DFT results

RPBE//PBE0-D3(BJ) gives the gas-phase reaction Rh(cod)Cp → Rh(cyclo[CH2CH2CHCHCH2CHCHCH]) + CpH (cod: 1,5-cyclooctadiene) (remark: not checked against measurements; a ground state's spin is unsure) a reaction enthalpy at 298 K of 283.4 kJ/mol.
rev-vdW-DF2//PBE0-D3(BJ) predicts that the gas-phase reaction CH3CHNCH3 → CH3CHN + CH3 has a reaction enthalpy at 298 K of 313.7 kJ/mol.
CCSD(T)//PBE0-D3(BJ) predicts that the gas-phase reaction CH3CH(CH3)CH(CH3)CH3 → CH3C(CH3)C(CH3)CH3 + H2 (remark: not checked against measurements) has a reaction enthalpy at 298 K of 114.6 kJ/mol.
r²SCAN-D4//ωB97X-D3(BJ) gives the gas-phase reaction RhCl3 + N2H4 → Rh(NH2NH)Cl2 + HCl (remark: the same calculation in ωB97M-V missed its lab check on transition metals' reaction enthalpies; a ground state's spin is unsure) an enthalpy of reaction at 298 K of -101.1 kJ/mol.
r²SCAN-D4//PBE0-D3(BJ) gives the gas-phase reaction SiF3(O2CH) → SiHF3 + CO2 (remark: not checked against measurements) a reaction enthalpy at 298 K of 61.0 kJ/mol.
CCSD(T)//PBE0-D3(BJ) gives the gas-phase reaction Ge(OEt)2 → GeH(OEt) + MeCHO (remark: not checked against measurements) a reaction enthalpy at 298 K of 170.1 kJ/mol.
rev-vdW-DF2//PBE0-D3(BJ) gives the gas-phase reaction Al(Me-amd)Cl2 → AlCl2 + Me-amd (Me-amd: N,N'-dimethylacetamidinate) (remark: not checked against measurements) a reaction enthalpy at 298 K of 478.0 kJ/mol.
ωB97M-V//PBE0-D3(BJ) predicts that the gas-phase reaction ScF3 + H2O → ScF2(OH) + HF (remark: not checked against measurements) has a reaction enthalpy at 298 K of 50.4 kJ/mol, a ΔG (298 K, 1 bar) of 48 kJ/mol, a ΔG (500 K, 1 bar) of 45 kJ/mol and a ΔG (700 K, 1 bar) of 42 kJ/mol.
PBE0-D3(BJ)//ωB97X-D3(BJ) gives the gas-phase oxidative addition Cu(hfac) + Si2H6 → Cu(SiH3)2(hfac) (hfac: hexafluoroacetylacetonate) (remark: the same calculation in ωB97M-V missed its lab check on transition metals' reaction enthalpies; the bond is only partly broken in the product) an enthalpy of reaction at 298 K of -88.8 kJ/mol.
ωB97M(2)//PBE0-D3(BJ) gives the gas-phase reaction SiHBr3 → SiBr2 + HBr (remark: not checked against measurements) a reaction enthalpy at 298 K of 215.9 kJ/mol.
r²SCAN-D4//ωB97X-D3(BJ) predicts that vapor-phase HCHO addition to MoO2Br2 producing Mo(HCOO)(OH)Br2 (remark: not checked against measurements) has an enthalpy of reaction at 298 K of -20.2 kJ/mol.
ωB97M-V//PBE0-D3(BJ) predicts that the gas-phase reaction InH2(OSiMe3) → InH + SiMe3(OH) (remark: not checked against measurements) has a reaction enthalpy at 298 K of 60.1 kJ/mol, a ΔG (298 K, 1 bar) of 19 kJ/mol, a ΔG (500 K, 1 bar) of -10 kJ/mol and a ΔG (700 K, 1 bar) of -40 kJ/mol.
ωB97M(2)//PBE0-D3(BJ) gives the gas-phase reaction Al(N(CH3)2)(CH3)2 → Al(CH3) + N(CH3)3 (remark: not checked against measurements) a reaction enthalpy at 298 K of 252.9 kJ/mol.
r²SCAN-D4//PBE0-D3(BJ) predicts that the gas-phase reaction HfCl3(OtBu) → HfCl3(OH) + Me2C=CH2 (remark: not checked against measurements) has a reaction enthalpy at 298 K of 84.3 kJ/mol.
r²SCAN-D4//ωB97X-D3(BJ) (ωB97X-V for some structures) gives the gas-phase oxidative addition Ru(cymene) + SiH2Cl2 → RuH(SiHCl2)(cymene) (cymene: p-cymene) (remark: the same calculation in ωB97M-V missed its lab check on transition metals' reaction enthalpies) an enthalpy of reaction at 298 K of -282.6 kJ/mol.
CCSD(T)//PBE0-D3(BJ) gives the gas-phase reaction Al(N(CH3)2)2(EtCp) → Al(cyclo[C(CHCH3)CHCHCHCH])(N(CH3)2) + HN(CH3)2 (remark: not checked against measurements) a reaction enthalpy at 298 K of 229.9 kJ/mol.
r²SCAN-D4//PBE0-D3(BJ) gives the gas-phase reaction RhH(PF3)4 + NH3 → Rh(NH2)(PF3)4 + H2 (remark: not checked against measurements; a species has a lower, rearranged form) a reaction enthalpy at 298 K of 259.8 kJ/mol.
rev-vdW-DF2//PBE0-D3(BJ) gives the gas-phase reaction Al(MeCp) → Al + MeCp (remark: not checked against measurements) a reaction enthalpy at 298 K of 368.2 kJ/mol.
r²SCAN-D4//PBE0-D3(BJ) gives the gas-phase reaction GeH3(NEt2) → GeH3(NHEt) + C2H4 (remark: not checked against measurements) a reaction enthalpy at 298 K of 76.5 kJ/mol.
ωB97M-V//ωB97X-D3(BJ) predicts that the gas-phase reaction MoOF4 + SiF(OH)(OSiH3)2 → Mo(OSiF(OSiH3)2)(OH)F4 (second reactant: a molecular model of a silanol beside a fluoride; surface modeled: silica) (remark: not checked against measurements) has an enthalpy of reaction at 298 K of 23.7 kJ/mol, a ΔG_r at 1 bar and 100 °C of 100.1 kJ/mol, a ΔG_r at 1 bar and 200 °C of 120.3 kJ/mol, a ΔG_r at 1 bar and 300 °C of 140.3 kJ/mol and a ΔG_r at 1 bar and 400 °C of 160.1 kJ/mol.
PBE0-D3(BJ)//ωB97X-D3(BJ) gives the gas-phase reaction Hf(CH3O)3Cp + Si(OH)(CH3)(OSiH3)2 → Hf(OSi(CH3)(OSiH3)2)(CH3O)3 + CpH (second reactant: a molecular model of a silanol beside a methyl; surface modeled: a low-k organosilicate) (remark: not checked against measurements) an enthalpy of reaction at 298 K of -18.0 kJ/mol.
ωB97M-V//PBE0-D3(BJ) predicts that the gas-phase reaction SiBr3N(CH3)2 → SiBr2N(CH3)2 + Br (remark: not checked against measurements) has a reaction enthalpy at 298 K of 373.4 kJ/mol.
PBE0-D3(BJ)//ωB97X-D3(BJ) gives the protonolysis reaction TiCl4 + (CH3)3CNH2 → Ti((CH3)3CNH)Cl3 + HCl in the gas phase (remark: the same calculation in ωB97M-V missed its lab check on transition metals' reaction enthalpies) an enthalpy of reaction at 298 K of 35.1 kJ/mol.
ωB97M(2)//PBE0-D3(BJ) predicts that the gas-phase reaction Ta(OMe)5 + NH3 → Ta(NH2)(OMe)4 + MeOH (remark: not checked against measurements) has a reaction enthalpy at 298 K of 47.4 kJ/mol.
ωB97M(2)//PBE0-D3(BJ) gives the gas-phase reaction BiH2(nPr) → BiH + C3H8 (remark: not checked against measurements; spin-orbit coupling is treated only roughly) a reaction enthalpy at 298 K of -21.9 kJ/mol.
ωB97M-V//PBE0-D3(BJ) in PySCF gives the gas-phase reaction SiH2Br2 → SiBr2 + H2 (remark: not checked against measurements) a reaction enthalpy at 298 K of 139.1 kJ/mol.
r²SCAN-D4//PBE0-D3(BJ) gives the gas-phase reaction GeMe3(OiPr) → GeMe3(OH) + propene (remark: not checked against measurements) a reaction enthalpy at 298 K of 64.7 kJ/mol.
PBE0-D3(BJ) gives the gas-phase reaction NbBr5 → NbBr4 + Br (remark: not checked against measurements) a reaction enthalpy at 298 K of 210.6 kJ/mol and an entropy of reaction at 298 K and 1 bar of 145 J/(mol K).
PBE0-D3(BJ) predicts that the gas-phase reaction SiH3(iPr) → SiH4 + propene (remark: not checked against measurements) has a reaction enthalpy at 298 K of 120.4 kJ/mol and an entropy of reaction at 298 K and 1 bar of 143 J/(mol K).
r²SCAN-D4//PBE0-D3(BJ) predicts that the gas-phase reaction In(NEtMe)3 + H2O → In(NEtMe)2(OH) + HNEtMe (remark: not checked against measurements) has a reaction enthalpy at 298 K of -28.6 kJ/mol.
PBE0-D3(BJ)//ωB97X-D3(BJ) predicts that the gas-phase abstraction SiHCl3 + H → SiHCl2 + HCl has an enthalpy of reaction at 298 K of 29.2 kJ/mol.
ωB97M-V//PBE0-D3(BJ) predicts that the gas-phase reaction ZrCl3(NEtMe) → ZrHCl3 + MeN=CHMe (remark: not checked against measurements) has a reaction enthalpy at 298 K of 212.8 kJ/mol, a ΔG (298 K, 1 bar) of 164 kJ/mol, a ΔG (500 K, 1 bar) of 127 kJ/mol and a ΔG (700 K, 1 bar) of 91 kJ/mol.